formula & symmetry & case & method & remark & result \\
\hline
orthorhombic Hf4CN3 & Cmmm & - & GGA-PBE & - & longest C–X distance (X = first-shell neighbor) 2.271 Å \\
rhombohedral scandium orthoaluminate (ScAlO3) & R-3c & - & MACE-MPA-0 (machine-learned potential) & - & single-crystal elastic constant C11 177.9 GPa; single-crystal elastic constant C12 391.5 GPa; single-crystal elastic constant C13 87.87 GPa; single-crystal elastic constant C33 287.6 GPa; single-crystal elastic constant C44 82.79 GPa \\
Mg2H2O3 & - & atomically thin sheet & DFT-LDA & doubtful & theoretical energy gap 3.77 eV \\
orthorhombic Ti8CN3 & C222 & +3% biaxial strain in the (001) plane, other dimensions held & GGA-PBE & - & theoretical energy gap 0.00 eV \\